First-principles data

(-111)-oriented monoclinic HfO2 with a hydroxylated surface holding 2.3 terminal OH, 2.3 bridged OH and 2.3 H2O per square nanometre, N atom (in C6H18N3Zr; bonded to 2 C and Zr; one of 2 alike) of the adsorbed product of the step O-H* + Zr(NMe2)4 → O-Zr(NMe2)3* + HNMe2, 0.76 nm⁻² coverage by r²SCAN on r²SCAN+rVV10 geometries (remark: the product may have lower forms) → Bader charge on N in the ground state -1.29 e, atoms-in-molecules (AIM) charge on N with the core vacancy present and its charge counted -1.21 e, screening electrons gained by the adsorbate with the core hole (Bader count, which overstates charge transfer) 0.17, peak-to-peak variation of the initial-state nitrogen 1s shift among like atoms 0.33 eV
α-cristobalite SiO2(101) surface with 4.9 single silanol groups per nm², band of the bend of OH bonded to Si (mixed with the Si-O stretch of OH bonded to Si; one mode per cell) at the reacting site before the step O-Hf(C5H5)(NMe2)(OH)* + H2O → O-Hf(C5H5)(OH)2* + HNMe2 (earlier: HfCp(NMe2)3 binds at O-H and loses NMe2 as HNMe2, then H2O replaces the grafted group's NMe2 with OH, releasing HNMe2), 1.6 nm² supercell by GGA-PBEsol (remark: such values missed their lab check in r2SCAN+rVV10) → harmonic vibrational frequency 866 cm⁻¹
the gas-phase insertion MoI4 + SiH2 → Mo(SiH2I)I3 by ωB97X-D3(BJ) → first reactant's reacting Mo–I bond length 2.53 angstrom, MBO(Mo–I) for the reacting bond in the first reactant 1.28, Hirshfeld atomic charge on molybdenum in reactant 1 0.34 e
ferroelectric o-phase (Pca21) Hf0.5Zr0.5O2 (001) layer between two grounded Mo (110) contacts, 8 cation planes, ordered alloy, bcc Mo strained to fit the film, single-domain abrupt model, P vs cubic fluorite, top-interface electrode layer of Al instead of Mo, P↑ toward the top by LDA on r²SCAN+rVV10 geometries (remark: not checked against measurements) → ΔΦB,n,top relative to the unmodified interface -0.82 eV
GaP, vacancy–Mg complex (VP–MgGa), charge -1, spin 1/2, about Cs symmetry, nucleus: Mg with 3 P at 2.52 to 2.55 Å, part of the defect, 3.28 Å from the atom with the most spin by HSE → ²⁵Mg nuclear quadrupole coupling constant 5.26 MHz, ηQ 0.00, spin-up minus spin-down electron count in the atom's Voronoi cell 0.047 electrons, s-orbital spin population in the atom's PAW sphere -0.001 electrons, Np↑ − Np↓ in the atom's PAW sphere 0.001 electrons, d-orbital spin population in the atom's PAW sphere 0.002 electrons
isolated Ti adatom on Pt(111) under 3% biaxial tensile strain by RPBE (remark: the same calculation in r2SCAN+rVV10 missed its lab check on metal adatoms; the program warned about an electronic state) → adatom adsorption energy E_ads (gas-phase atom as zero, negative if bound) -6.631 eV
non-crystalline HfOF2, reaction Hf* + 4 F* + 3 H2(g) → Hf vacancy + HfH3F(g) + 3 HF(g) at a top Hf atom (originally bonded to 6 F), surface unit cell of 1.39 nm² by HSE06-D3(BJ)//r²SCAN+rVV10 (remark: r2SCAN+rVV10 missed its lab check on which materials etch; one site of one small amorphous model) → total reaction energy per atom removed 8.94 eV
reaction RuF* → Ru* + F* on Ru/Si-terminated CsCl-type RuSi(110) precovered with 4.1 F per nm², 0.97 nm² surface supercell by rev-vdW-DF2 (remark: this method puts whole depositions too far uphill; the surface itself rearranges) → ΔrE for separately adsorbed species 0.21 eV
α-Al2O3 in R-3c, substitutional Co on the Al site (CoAl), net spin moment: 2 μB for charge 0, 3 μB for charge -1, metastable defect configuration for charge 0 by HISS (remark: a lower electronic state was found; such values missed their lab check) → Eem^vert (e⁻ capture, initial q = 0) 4.97 eV, E_opt (vertical), electron photoionization to the conduction band from charge -1 7.99 eV, vertical emission energy for recombination of a valence band hole with the defect in charge state -1 1.46 eV, optical ionization energy (vertical) for hole detrapping from charge 0 4.47 eV
a 5-layer stack of MoSe2 in AbA BcB AbA CaC AbA stacking, sites lettered from the bottom, anions in capitals by r²SCAN+rVV10 (remark: not checked against measurements) → interlayer adhesion energy per interface 21.73 meV/Å²
elementary step *HCHO → *CH2 + *O on Rh(111) in the presence of 1.9 adsorbed MeCp per nm², 1.57 nm² surface supercell by optB88-vdW//rev-vdW-DF2 (remark: the same calculation in rev-vdW-DF2 missed its lab check on clean surfaces' barriers; the clean surface's cell may differ in width) → TS energy shift, covered minus clean surface, gas-referenced -0.05 eV
near-interface N_O in an a-HfO2/a-InGa3Zn2O8 stack, layer: amorphous InGa3Zn2O8, distance from interface 1: 6.4 Å, bonded atoms: 2 Ga + 1 In by r²SCAN (remark: one site in one model; the same calculation in HSE06 missed its lab check) → Hubbard U of the defect level, U_eff, with q = 0 as the middle charge state 0.43 eV
NbN in P-6m2, Ir migration by the vacancy mechanism, on Nb's site, paired with a vacancy of Nb, rich limits set by the pure elements or spontaneous vacancies, ignoring other compounds by PBEsol on r²SCAN geometries (remark: the same calculation in r2SCAN missed its lab check; diffusion in real samples may be far faster) → activation energy of diffusion with equilibrium vacancies, Nb-rich 5.79 eV, activation energy of diffusion with equilibrium vacancies, N-rich 3.13 eV
MgZnO2:Zr (space group Pmc2₁) with Zr substituting 12.5% of Zn, [Zr_Zn] = 2.6×10²¹ cm⁻³, periodically doped ordered alloy, neutral impurities, r2SCAN cell parameters from before doping, excluding SOC by r²SCAN (remark: not checked against measurements; the host is distorted throughout the cell; one dopant per cell can't show mixed charge states) → free carriers per dopant in the host bands 0.00
W(110) (clean surface), ordered monolayer of the thiol C8H18S (R-SH → RS* + ½ H2, R = octyl) by BEEF-vdW on rev-vdW-DF2 geometries (remark: not checked against measurements; a small difference, which magnifies errors) → incremental reaction energy per added molecule (3.54 → 4.04 nm⁻², negative if exothermic) -2.1 eV
surface step Al(Me-amd)Cl2* → AlCl2* + Me-amd* on the Al/Ru-terminated RuAl(110) surface, Me-amd: N,N'-dimethylacetamidinate by RPBE//rev-vdW-DF2 (remark: this method puts whole depositions too far uphill) → ΔrE for separately adsorbed species -0.18 eV